DFT results

r2SCAN+rVV10 run on (110)-oriented GaP with a clean surface, etch step (*F)(*PF)GaF2 → the surface without it + GaF3(g) (GaF3 leaving; once the site has reacted with 3 F2), lateral cell area of 1.25 nm² (remark: it's only for a move to another site; the saddle may be that of another motion) finished: r(Ga-P) at the TS, bond broken = 2.67 Å, r(F-Ga) at the TS, bond broken = 3.27 Å, lower bound for the TS imaginary mode (magnitude) = 32 cm-1